compound, case, method, remark, ¹⁷O C_Q [MHz]
amorphous Ga-Zn-O with Ga:Zn = 5:1, "O atom (bonded to 2 Ga and 1 Zn at 1.82 to 2.09 Å), defect-free, quenched sample 6", HSE06 on r²SCAN geometries, such values missed their lab check; a learned potential made the glass, 6.00